* hexagonal CuRu5 in P-62m, keeping the Ru5Pt lattice: r2SCAN intrinsic resistivity at 300 K 34.3 uOhm cm
* TiPtPdZn in I-4m2, on the lattice of ScPtPdZn: PBEsol intrinsic resistivity at 300 K 62.6 uOhm cm